{"formula": "(0 0 1) monoclinic Cs2TlAs4P3 surface", "sg": "Cc", "xc": "r²SCAN+rVV10", "γ_surf [J/m^2]": 0.24}